Calculated properties

- GaF3(01-12) with a single GaF3 unit added, ligand transfer F* + Hhfac → hfac* + HF, which hands hfac to the added Ga atom (originally bonded to 6 F), 2.01 nm² cell: HSE06-D3(BJ)//r2SCAN+rVV10 (remark: r2SCAN+rVV10 missed its lab check on barriers; a bond has opened before the start, over an unknown barrier; a lower path may exist; a more strongly bound state lies off this path; a surface atom is also pulled from its site; the barrier may be largely the molecule's release from another site) Ea,overall (largest rise from any state to a later one, incl. desorption) 0.58 eV
- S in-diffusion at the ferromagnetic Ni(100) surface, 1.8 S atoms/nm², from its most stable site on the surface to that 2.15 to 4.3 Å deep: r2SCAN+rVV10 on rescaled rev-vdW-DF2 geometries (remark: not checked against measurements; the saddle leads to a state with a displaced host atom) overall ΔE‡ (no ZPE correction) 4.39 eV
- m-HfO2(-111) carrying 2.3 terminal OH/nm², 2.3 bridging OH/nm² and 2.3 H2O/nm², reaction O-H* + Sn(NMe2)4 → O-Sn(NMe2)3* + HNMe2 (first ligand exchange), 1.31 nm² cell: HSE06-D3(BJ)//r2SCAN+rVV10 (remark: r2SCAN+rVV10 missed its lab check on barriers; a barrierless path may exist; the path ends above the lowest product, and the step's own rise may be far lower) Ea,overall incl. desorption (largest energy increase from any state to a later one) 1.02 eV
- near-surface O out-diffusion in tetragonal WSi2(112) (Si-terminated), the most weakly bound atom of an adsorbed layer of 4.8 O atoms/nm² (4 per cell), with the others left on the surface, from its most stable site 2.15 to 4.3 Å deep to that up to 2.15 Å deep: rev-vdW-DF2 (remark: not checked against measurements; a lower route may have been missed) overall ΔE‡ (no ZPE correction) 0.68 eV, zero-point energy (ZPE) contribution to the activation barrier -0.03 eV
- fluorine-passivated β-Ga2O3(010) with 11.6 fluorine atoms per nm², ligand transfer F* + TiBr4 → Br* + TiFBr3, which hands Br to a top Ga atom (originally bonded to 3 F and 2 O), 1.37 nm² cell: rev-vdW-DF2//r2SCAN+rVV10 (remark: r2SCAN+rVV10 missed its lab check on barriers; a higher saddle may lie on the way; a more strongly bound state lies off this path; the surface is metastable, as it has a lower form) Ea,overall (largest rise from any state to a later one, incl. desorption) 0.51 eV
- α-AlF3(01-12) at its sixfold site, ligand transfer F* + SiBr4 → Br* + SiFBr3, which hands Br to a top Al atom (originally bonded to 6 F), 1.92 nm² cell: ωB97M-V//r2SCAN+rVV10 (remark: r2SCAN+rVV10 missed its lab check on barriers; a more strongly bound state lies off this path; the saddle may be that of another motion) Ea,overall (largest rise from any state to a later one, incl. desorption) 0.63 eV
- Ru(10-10) whose terrace holds 1.1 O atoms per nm², etch step *Ru + *O → RuO(g) (the Ru is an adatom, and takes O from the terrace), 0.92 nm² cell: rev-vdW-DF2//r2SCAN+rVV10 (remark: not checked against measurements; its electronic state is in doubt; r2SCAN+rVV10's magnetism here may be an artefact; the open-shell product is less sure) Ea,overall (largest rise from any state to a later one, incl. desorption) 6.51 eV
- fluorinated (10-10)-oriented wurtzite ZnO, fluorine areal density 11.9×10¹⁴ cm⁻², ligand transfer F* + SiCl(CH3)3 → Cl* + SiF(CH3)3, which hands Cl to a top Zn atom (originally bonded to 4 F and 1 O), 1.34 nm² cell: HSE06-D3(BJ)//r2SCAN+rVV10 (remark: r2SCAN+rVV10 missed its lab check on barriers; a more strongly bound state lies off this path; the surface is metastable, as it has a lower form) Ea,overall (largest rise from any state to a later one, incl. desorption) 0.71 eV
- adsorbate-free RuO2(110), etch step *Ru + *OH + HBr(g) → *Ru-Br + H2O(g) (HBr turning OH into H2O; once the site has reacted with 1 HBr), 1.18 nm² cell: rev-vdW-DF2//r2SCAN+rVV10 (remark: not checked against measurements; a better way to the gas may need less; its electronic state is in doubt; no saddle was found; r2SCAN+rVV10's magnetism here may be an artefact) Ea,overall (largest rise from any state to a later one, incl. desorption) 2.15 eV
- N in-diffusion at the ferromagnetic Co(0001) surface, the most weakly bound atom of an adsorbed layer of 10.5 N atoms/nm² (5 per cell), with the others left on the surface, from its most stable site on the surface to that up to 2.15 Å deep: r2SCAN+rVV10 on rescaled rev-vdW-DF2 geometries (remark: not checked against measurements; a lower route may have been missed) overall ΔE‡ (no ZPE correction) 1.03 eV
- outward diffusion of F at the Si-terminated C49-TiSi2(021) surface, axes a < c < b, 1.2 F atoms/nm², from its most stable site 2.37 to 4.73 Å deep to that up to 2.37 Å deep: rev-vdW-DF2 (remark: not checked against measurements; the real surface would probably be partly covered by its own adatoms; metastable, as a structure with a displaced host atom lies lower; a lower route may have been missed) overall ΔE‡ (no ZPE correction) 0.02 eV, zero-point energy (ZPE) contribution to the activation barrier -0.02 eV, frequency factor at 300 °C 5.8e+12 s⁻¹
- outward F diffusion at W(100), 1.2 F atoms/nm², from its most stable site up to 2.15 Å deep to that on the surface: BEEF-vdW on rescaled rev-vdW-DF2 geometries (remark: not checked against measurements) overall ΔE‡ (no ZPE correction) 0.34 eV
- amorphous SiO2 with 4.1 F per nm², etch step (*O)SiF3 + FNO(g) → *ONO + SiF4(g) (FNO breaking the last Si-O back bond; once the site has reacted with 2 HF), at the Si that starts bonded to F at 1.56, F at 1.57, F at 1.57 and O at 1.60 Å, whose 1.60 Å bond breaks, 1.45 nm² cell: r2SCAN+rVV10 (remark: this method missed its lab check on barriers; a better way to the gas may need less; a lower path may exist; one patch of a glass that a learned potential made; one site of one small amorphous model; the surface is metastable, as it has a lower form) effective activation energy Ea,eff (largest rise from any state to any subsequent state, desorption included) 0.61 eV
- ScF3(100) at its fivefold site, ligand transfer F* + AlCl(CH3)2 → Cl* + AlF(CH3)2, which hands Cl to a top Sc atom (originally bonded to 5 F; already with 1 Cl in place of as many F), 1.62 nm² cell: RPBE//r2SCAN+rVV10 (remark: r2SCAN+rVV10 missed its lab check on barriers; a higher saddle may lie on the way; a lower path may exist; a more strongly bound state lies off this path; other bonds change too; the saddle covers only part of the step; the saddle may be that of another motion) Ea,overall (largest rise from any state to a later one, incl. desorption) 1.77 eV
- inward diffusive transport of F at the mixed Si–Ti termination of TiSi(210), axes b < c < a, the most weakly bound atom of an adsorbed layer of 5.1 F atoms/nm² (5 per cell), with the others left on the surface, from its most stable site up to 2.15 Å deep to that 2.15 to 4.3 Å deep: RPBE on rescaled rev-vdW-DF2 geometries (remark: not checked against measurements) overall ΔE‡ (no ZPE correction) 1.39 eV
- inward diffusive transport of H at the mixed Si–Ti termination of Ti5Si3(0001), the most weakly bound atom of an adsorbed layer of 10.4 H atoms/nm² (5 per cell), with the others left on the surface, from its most stable site up to 2.15 Å deep to that 2.15 to 4.3 Å deep: rev-vdW-DF2 (remark: not checked against measurements) overall ΔE‡ (no ZPE correction) 0.33 eV, zero-point energy (ZPE) contribution to the activation barrier 0.03 eV, frequency factor at 300 °C 8e+12 s⁻¹